With r²SCAN, we obtain for ordered Si0.5Ge0.125Sn0.375 in Pmm2, no. 25 a volume of 25.5 Å³/atom.